DFT results

r²SCAN run on additional O atom in a-Ta4N, in one cell, at the highest saddle of the easiest endless path, with nearby atoms Ta 2.02, Ta 2.06, Ta 2.17, N 2.32, Ta 2.40 Å away (remark: a learned potential made the glass) finished: Bader charge of O = -1.28 e, rough partial volume of O = 6.2 Å³, largest displacement of a host atom (one of Ta) = 0.43 Å